Calculated properties

[DFT (PBEsol)] ZrTa6C7 (R-3m), -1.5% biaxial strain in the (0001) plane: volume = 10.9 Å³ per atom